First-principles data

[DFT-LDA] 8H-ZnS (space group P63mc), +1.5% uniaxial strain along [0001]: strain energy E_s = 1.611 meV/atom, σ_uniaxial (tensile > 0) = 1.844 GPa